compound & space group & method & interband ε$_{2}$ at 0.5 eV & interband ε$_{2}$ at 0.75 eV & interband ε$_{2}$ at 1 eV & interband ε$_{2}$ at 1.25 eV & interband ε$_{2}$ at 1.5 eV & interband ε$_{2}$ at 2 eV \\
\hline
Ba4Mg & I4/mmm & r2SCAN & 36 & 35 & 31 & 20 & 13 & 8.8 \\